half-monolayer (2×1) phase of O in triply coordinated sites on W(110), reacted HfCl4 (split into Cl3Hf (on O and W) and Cl (on W)), coverage 0.88 × 10¹⁴ cm⁻² by r²SCAN on r²SCAN+rVV10 geometries (remark: other products may be lower) -> Φ (with adsorbate) 5.24 eV
bare TiN(100), intact adsorbed HfCp2Cl2, coverage 0.86 per nm² by r²SCAN on r²SCAN+rVV10 geometries -> Φ (with adsorbate) 2.25 eV